Computed values

| Crystal | Symmetry | Functional | Remark | Result |
|---|---|---|---|---|
| Ta4MnNi | I422 | r²SCAN | - | average spin moment m_s per Mn site including the moments it induces 1.41 Bohr magnetons |
| cubic Cu3MnS4 | P-43m, No. 215 | r²SCAN | - | average spin moment m_s per Mn site including the moments it induces 2 Bohr magnetons |
| monoclinic TlCrSnS4 | Pm, No. 6 | r²SCAN+rVV10 | - | average spin moment m_s per Cr site including the moments it induces 3 Bohr magnetons |
| orthorhombic EuHgSnS4 | Ama2, No. 40 | r²SCAN+U | - | average spin moment m_s per Eu site including the moments it induces 6.98 Bohr magnetons |
| monoclinic RbBaMnS4 | P2_1/m, No. 11 | r²SCAN+rVV10 | - | average spin moment m_s per Mn site including the moments it induces 2 Bohr magnetons |
| trigonal Rb3CaMn2Br9 | P-3m1, No. 164 | r²SCAN+U+rVV10 | - | average spin moment m_s per Mn site including the moments it induces 5 Bohr magnetons |
| SrCu(OH)4·H2O | P2/c | r²SCAN+U | - | average spin moment m_s per Cu site including the moments it induces 1 Bohr magnetons |
| LaAlIrO6 | P-31c | r²SCAN | - | average spin moment m_s per Ir site including the moments it induces 2.85 Bohr magnetons |
| orthorhombic Rb2NaCuBr5 | Cmc2_1, No. 36 | r²SCAN+U+rVV10 | - | average spin moment m_s per Cu site including the moments it induces 1 Bohr magnetons |
| trigonal BaLaAu2Sn2 | P-3m1, No. 164 | r²SCAN | - | average spin moment m_s per Ba site including the moments it induces 0.11 Bohr magnetons; average spin moment m_s per La site including the moments it induces 0.07 Bohr magnetons; average spin moment m_s per Sn site including the moments it induces 0.20 Bohr magnetons |
| tetragonal Ca2VPt3Si4 | P-4m2, No. 115 | r²SCAN | With all its spins parallel, the crystal lies 25 meV per spin above this order in r2SCAN, which is far less than in the model. So its spins don't follow the model, and none of these values can be relied on | average spin moment m_s per V site including the moments it induces 2.2 Bohr magnetons |
| monoclinic Rb3Sc2CrS6 | C2/m, No. 12 | r²SCAN | - | average spin moment m_s per Cr site including the moments it induces 3 Bohr magnetons |
| orthorhombic Mg14CoMnO16 | Pmmm, No. 47 | r²SCAN | - | average spin moment m_s per Co site including the moments it induces 2.89 Bohr magnetons; average spin moment m_s per Mn site including the moments it induces 4.9 Bohr magnetons |
| cubic CsRb2CrH6 | Fm-3m, No. 225 | r²SCAN | - | average spin moment m_s per Cr site including the moments it induces 3 Bohr magnetons |
| Zn3MnF8 | Cm | r²SCAN+U | - | average spin moment m_s per Mn site including the moments it induces 5 Bohr magnetons |
| monoclinic SnMoF6 | C2/m, No. 12 | r²SCAN+U | - | average spin moment m_s per Mo site including the moments it induces 2 Bohr magnetons |
| tetragonal NaMnP | P4/nmm, No. 129 | r²SCAN | - | average spin moment m_s per Mn site including the moments it induces 4.35 Bohr magnetons |
| Zn2MnBr6 | Ibam | r²SCAN+U+rVV10 | - | average spin moment m_s per Mn site including the moments it induces 5 Bohr magnetons |
| LiAc3Cr2O9 | C2 | r²SCAN+U | Some of its fitted couplings may be false, so none of these values can be relied on | average spin moment m_s per Cr site including the moments it induces 2 Bohr magnetons |
| Ni2IrGe | P4/mmm | r²SCAN | - | average spin moment m_s per Ni site including the moments it induces 0.44 Bohr magnetons |
| monoclinic MnSiS4 | C2/m, No. 12 | r²SCAN+rVV10 | - | average spin moment m_s per Mn site including the moments it induces 3 Bohr magnetons |
| hexagonal Ti6MnSe2 | P-62m, No. 189 | r²SCAN | - | average spin moment m_s per Mn site including the moments it induces 2.35 Bohr magnetons |
| tetragonal V4MnGa | P4/mmm, No. 123 | r²SCAN | - | average spin moment m_s per Mn site including the moments it induces 3.05 Bohr magnetons |
| rhombohedral Ba2FePtO6 | R-3m, No. 166 | r²SCAN | - | average spin moment m_s per Fe site including the moments it induces 4.41 Bohr magnetons |